We ran DFT-r2SCAN on H_i in a-InGaZnO$_{4}$ (quench rate 270 K/ps) (168-atom sample no. 2, Fermi level at the conduction band minimum, against ½H2) (remark: a learned potential made the glass; not checked against measurements; the trap may ionise in a larger cell; includes a lasting rearrangement of the glass) and found that its formation energy at the most stable site (charge -1, as a hydroxyl beside two trapped electrons) is 0.03 eV.